Calculations on Ge2SbScTe5 (No. 156) (in the unit cell of Ge2SbGaTe5) with DFT-HSE06 (remark: doubtful: the step to a band edge, which was taken from another method's bands, may not hold here) yield a calculated energy band gap of 0.5 eV.

With DFT-PBE, we obtain for CsHSO4 (No. 14) ((100) in-plane biaxial strain of -1.5%) a calculated energy band gap of 5.4 eV.

With HSE06@PBE, we obtain for MgPbS2 (No. 115) (in the unit cell of MgHgS2) a calculated energy band gap of 0.6 eV.

With HSE06@PBE, we obtain for GeSi3O8 (C2) (+1.6% biaxial strain in the (001) plane, other dimensions held) a calculated energy band gap of 6.7 eV.

With DFT (LDA), we obtain for MnMo (Pm-3m) a calculated energy band gap of 0.0 eV.

Calculations on CaCl2 (Pnnm) (on the lattice of CaBr2) with GW (G₀W₀@PBE) yield a calculated energy band gap of 7.8 eV. When unstrained CaCl2 (Pnnm) is measured, the band gap is 10.5 eV (single crystal, XPS and quantum yield).

Calculations on GeS (No. 186) with DFT (LDA) yield a calculated energy band gap of 0.4 eV. When GeS (Pnma) is measured, the band gap is 1.8 eV (300 K).

Calculations on HfZrSi2O8 (No. 82) (-1% [001] uniaxial strain) with DFT-PBEsol yield a calculated energy band gap of 4.4 eV.